Calculated properties

Within LAK, a 2D sheet of ordered GeTe0.75Se0.25 is found to have a VBM depth below vacuum of 4.1 eV.
Within PBEsol+D3(BJ), the (110) surface plane of γ-cuprous bromide (F-43m, #216) (4.0 Å thin film) is found to have a VBM depth below vacuum of 4.7 eV.
Within SCAN, the (110) surface plane of ordered Sc0.5Ga0.25Al0.25N (P4/mmm, #123) (8.7 Å thin film) is found to have a VBM depth below vacuum of 3.9 eV.
The (11-20) surface plane of wurtzite cadmium(II) oxide (P63mc, #186) (5.5 Å thin film) was studied in PBE+D3, where its VBM depth below vacuum equals 5.8 eV.